compound  case  theory  remark  Fermi level, counted upwards from the conduction band minimum, at which the ion takes two electrons and parts into a neutral O vacancy and a distant ion (charge +1) [eV]
Cl on O's site in amorphous InGaZnO4 (cooled at 3 K/ps)  at an O site originally bonded to Ga at 1.85 Å, Zn at 1.96 Å, In at 2.16 Å, In at 2.38 Å  HISS  a learned potential made the glass; not checked against measurements; one site in one model  0.10